{"formula": "As2 Ba1 Pd2 Y1", "sg": "#164", "xc": "r²SCAN", "interband contribution to ε2 at 3 eV": 5.5, "interband contribution to ε2 at 5 eV": 6.8}
{"formula": "Li5MgAu6", "sg": "P2/m", "xc": "r²SCAN", "5d orbital population per Au atom (occupied states)": 9.8, "normalized first moment of the occupied Au 5d projected density of states about EF [eV]": -4.57}
{"formula": "Co1 Ni8", "sg": "#139", "xc": "r²SCAN", "atomic volume [Å³/atom]": 10.7}
{"formula": "TlSbO3", "sg": "P-31c", "xc": "r²SCAN+rVV10", "⟨V_Bader⟩(Tl) [Å^3]": 30.3, "⟨V_Bader⟩(Sb) [Å^3]": 9.2, "⟨V_Bader⟩(O) [Å^3]": 15.0}
{"formula": "Ag1 Al2 Na1 S4", "sg": "#121", "xc": "r²SCAN", "EFG Vzz (Al) [×10²¹ V/m²]": 0.60, "EFG asymmetry parameter η at the Al site": 0.00, "size of the Al NMR quadrupolar coupling CQ [MHz]": 2.13, "max. NQR freq. (Al) [MHz]": 0.640, "EFG Vzz (S) [×10²¹ V/m²]": -9.44, "EFG asymmetry parameter η at the S site": 0.42}
{"formula": "Ge1 Mo5 V6", "sg": "#71", "xc": "r²SCAN", "ρλ along the worst axis [×10⁻¹⁶ Ω m²]": 15.4}
{"formula": "C₅H₄N₂O₅Pb", "sg": "#14", "xc": "HSE", "calculated energy band gap [eV]": 4.56}
{"formula": "In1 Mg1 Rh4 Sc2", "sg": "#123", "xc": "r²SCAN", "Sc-3d N(EF) per eV per Sc atom": 0.30, "Rh-4d N(EF) per eV per Rh atom": 0.22, "In-5s N(EF) per eV per In atom": 0.040, "In-5p N(EF) per eV per In atom": 0.33}
{"formula": "Y4Ir4Ga", "sg": "C2/m", "xc": "r²SCAN", "ρλ along the worst axis [×10⁻¹⁶ Ω m²]": 43.2}
{"formula": "Ba3 O9 Pt2", "sg": "#167", "xc": "r²SCAN", "Pt magnetic moment [μ_B]": 0.46}
{"formula": "Ba1 F1 P1 Ru1", "sg": "#129", "xc": "r²SCAN", "remark": "metallic, and in good metals electrons carry most of the heat", "bulk-to-shear modulus ratio": 1.96, "longitudinal sound velocity [km s⁻¹]": 4.93, "transverse sound velocity [km s⁻¹]": 2.72, "mean acoustic wave velocity [km s⁻¹]": 3.03, "Debye temp. [K]": 335, "minimum phonon thermal conductivity [W/(m K)]": 0.80}
{"formula": "Al1 Sr6 Zn5", "sg": "#65", "xc": "r²SCAN", "3d orbital population per Zn atom (occupied states)": 10, "normalized first moment of the occupied Zn 3d projected density of states about EF [eV]": -7.20, "3p orbital population per Al atom (occupied states)": 3.3, "normalized first moment of the occupied Al 3p projected density of states about EF [eV]": -0.96}
{"formula": "Pd9 Ta2 Te1", "sg": "#123", "xc": "r²SCAN", "free-carrier plasma energy without interband screening [eV]": 2.59, "minimum unscreened ħω_p over polarizations [eV]": 1.86, "energy of the lowest-lying plasmon [eV]": 11.82, "solar energy absorption of an opaque layer [%]": 42, "visible transmittance T_vis at a film thickness of 10 nm [%]": 14, "spectral width of the hyperbolic regime [eV]": 0.00}
{"formula": "Zr4CuSi4", "sg": "C2/m", "xc": "r²SCAN", "remark": "metallic, and in good metals electrons carry most of the heat", "bulk-to-shear modulus ratio": 1.47, "longitudinal sound velocity [km s⁻¹]": 6.97, "transverse sound velocity [km s⁻¹]": 4.16, "mean acoustic wave velocity [km s⁻¹]": 4.61, "Debye temp. [K]": 534, "minimum phonon thermal conductivity [W/(m K)]": 1.3}
{"formula": "As5 Ge1 La6", "sg": "#12", "xc": "r²SCAN+rVV10", "reflectance (λ = 450 nm) [%]": 29, "reflectance (λ = 550 nm) [%]": 30, "reflectance (λ = 633 nm) [%]": 31, "reflectance (λ = 650 nm) [%]": 31}
{"formula": "Ca2 Ge4 Ni1 Pd3", "sg": "#115", "xc": "r²SCAN", "interband contribution to ε2 at 3 eV": 5.3, "interband contribution to ε2 at 5 eV": 6.5}